Calculated properties

Crystal & Symmetry & Functional & Result \\
\hline
TlCdBr3 & Pnma & r²SCAN+rVV10 & B/G 2.40; compressional wave velocity 2.60 km/s; transverse sound velocity 1.34 km/s; average sound velocity 1.50 km/s; Debye temperature θD 145 K; minimum lattice thermal conductivity κ_min 0.31 W/m·K \\
tetragonal CuCeOS & P4/nmm, No. 129 & DFT (r2SCAN) & conduction-band effective mass 1.30 m_0 \\